First-principles data

| formula | space group | case | method | remark | result |
|---|---|---|---|---|---|
| Hf2TiCrN4 | I-4m2 | neutral Cr vacancy, 32-atom cell | r²SCAN | - | mean outward NN displacement Δr around the defect 0.111 Å; largest displacement of a host atom 0.129 Å |
| SrPtH4 | Immm | neutral Pt vacancy, 36-atom cell | r²SCAN | - | mean outward NN displacement Δr around the defect -0.549 Å; largest displacement of a host atom 0.751 Å |
| WSiC2 | R3m | neutral V(C) (4-fold site), calculated in a cell of 28 atoms | r²SCAN | - | mean outward NN displacement Δr around the defect 0.021 Å; largest displacement of a host atom 0.567 Å |
| Hf2TiS2Se4 | P-3m1 | neutral Ti(Hf), calculated in a cell of 36 atoms | r²SCAN+D3(BJ) | - | mean outward NN displacement Δr around the defect -0.071 Å; largest displacement of a host atom 0.165 Å |
| TiNi4Au | F-43m | neutral V(Ni), calculated in a cell of 24 atoms | r²SCAN | doubtful: a label or description may not fit the structure that was computed | mean outward NN displacement Δr around the defect -0.060 Å |
| CeNi2Si2 | I4/mmm | neutral V(Ce), calculated in a cell of 25 atoms | r²SCAN | - | mean outward NN displacement Δr around the defect -0.001 Å; largest displacement of a host atom 0.043 Å |
| PbMn2I6 | C2/m | neutral Pb(I) (next to 1 Mn and 2 Pb), calculated in a cell of 36 atoms | r²SCAN+D3(BJ) | - | mean outward NN displacement Δr around the defect -0.080 Å; largest displacement of a host atom 0.547 Å |
| HfSn3SSe7 | P3m1 | neutral V(Se) (site 2 of 7), calculated in a cell of 36 atoms | r²SCAN+D3(BJ) | - | mean outward NN displacement Δr around the defect 0.355 Å; largest displacement of a host atom 0.378 Å |
| MoCrPt14 | P4/mmm | neutral Cr-on-Pt antisite (site 1 of 5), 32-atom cell | r²SCAN | - | mean outward NN displacement Δr around the defect -0.029 Å; largest displacement of a host atom 0.034 Å |
| germanium diselenide | I-42d | neutral V(Se), calculated in a cell of 30 atoms | r²SCAN | - | mean outward NN displacement Δr around the defect -0.389 Å; largest displacement of a host atom 0.600 Å |
| Cs2CdNiF6 | Fm-3m | neutral Cs vacancy, 30-atom cell | r²SCAN | not the ground state | mean outward NN displacement Δr around the defect 0.024 Å; largest displacement of a host atom 0.104 Å |
| YNiCu | Pmma | neutral Ni vacancy, 24-atom cell | PBEsol | - | mean outward NN displacement Δr around the defect -0.085 Å; largest displacement of a host atom 0.090 Å |
| BaNbNiAs2 | I-4m2 | neutral Ba vacancy, 25-atom cell | r²SCAN | - | mean outward NN displacement Δr around the defect 0.034 Å; largest displacement of a host atom 0.228 Å |
| La2Ni3IrGe4 | P4mm | neutral Ir(Ni) (5-fold site), calculated in a cell of 30 atoms | r²SCAN | - | mean outward NN displacement Δr around the defect 0.080 Å; largest displacement of a host atom 0.092 Å |
| Y6PdBi2 | P31m | neutral V(Bi), calculated in a cell of 27 atoms | r²SCAN | - | mean outward NN displacement Δr around the defect 0.025 Å; largest displacement of a host atom 0.124 Å |
| CsBC4N4 | C2/c | neutral V(B), calculated in a cell of 40 atoms | HSE06 | - | mean outward NN displacement Δr around the defect -0.218 Å; largest displacement of a host atom 0.872 Å |
| Hf2V3Rh | R-3m | neutral Rh(Hf), calculated in a cell of 24 atoms | r²SCAN | - | mean outward NN displacement Δr around the defect -0.021 Å; largest displacement of a host atom 0.092 Å |
| BaRu2Ge2 | Fddd | neutral Ge vacancy, 30-atom cell | r²SCAN | - | mean outward NN displacement Δr around the defect -0.163 Å; largest displacement of a host atom 0.214 Å |
| Mg3HgZn4Te8 | P3m1 | neutral Zn-on-Mg antisite (site 2 of 3), 48-atom cell | r²SCAN | - | mean outward NN displacement Δr around the defect -0.112 Å; largest displacement of a host atom 0.125 Å |
| CuPS | Pnma | neutral S-on-P antisite, 24-atom cell | r²SCAN | - | mean outward NN displacement Δr around the defect 0.072 Å; largest displacement of a host atom 0.203 Å |
| rock salt scandium mononitride | Fm-3m | neutral V(N), calculated in a cell of 32 atoms | PBEsol | - | mean outward NN displacement Δr around the defect 0.073 Å; largest displacement of a host atom 0.073 Å |
| GaAl5P4As2 | P3m1 | neutral Al(As) (next to 4 Al), calculated in a cell of 36 atoms | r²SCAN | - | mean outward NN displacement Δr around the defect 0.085 Å; largest displacement of a host atom 0.197 Å |
| ScNi4Cu | F-43m | neutral Cu(Sc), calculated in a cell of 24 atoms | r²SCAN | - | mean outward NN displacement Δr around the defect -0.037 Å; largest displacement of a host atom 0.076 Å |
| ordered CdS0.5Se0.5 | Cm | neutral S(Se) (site 2 of 2), calculated in a cell of 32 atoms | HSE06 | - | mean outward NN displacement Δr around the defect -0.077 Å; largest displacement of a host atom 0.100 Å |
| Ta5As2P3 | P-6m2 | neutral P vacancy (site 2 of 2), 30-atom cell | r²SCAN | - | mean outward NN displacement Δr around the defect 0.002 Å; largest displacement of a host atom 0.042 Å |
| La2Rh4AgAs3 | P-4m2 | neutral V(Rh) (site 2 of 3), calculated in a cell of 30 atoms | r²SCAN | - | mean outward NN displacement Δr around the defect -0.086 Å; largest displacement of a host atom 0.206 Å |
| ordered Ga0.25Al0.75As | R3m | neutral V(As) (site 8 of 8), calculated in a cell of 48 atoms | r²SCAN | - | mean outward NN displacement Δr around the defect -0.260 Å; largest displacement of a host atom 0.498 Å |
| Pt9AgCu2 | P4/mmm | neutral V(Pt) (site 4 of 4), calculated in a cell of 48 atoms | r²SCAN | - | mean outward NN displacement Δr around the defect -0.045 Å; largest displacement of a host atom 0.128 Å |
| CoTi2Si2 | P4/mbm | neutral V(Ti), calculated in a cell of 30 atoms | r²SCAN | - | mean outward NN displacement Δr around the defect -0.023 Å; largest displacement of a host atom 0.243 Å |
| EuPtSi | P213 | neutral Pt(Eu), calculated in a cell of 24 atoms | PBEsol | - | mean outward NN displacement Δr around the defect -0.015 Å; largest displacement of a host atom 0.154 Å |
| UFe3B2 | P6/mmm | neutral U vacancy, 36-atom cell | PBEsol | - | mean outward NN displacement Δr around the defect -0.026 Å; largest displacement of a host atom 0.285 Å |
| La3Ru2Sn7 | P2/m | neutral V(La) (next to 4 Ru and 10 Sn), calculated in a cell of 24 atoms | PBEsol | - | mean outward NN displacement Δr around the defect 0.007 Å; largest displacement of a host atom 0.605 Å |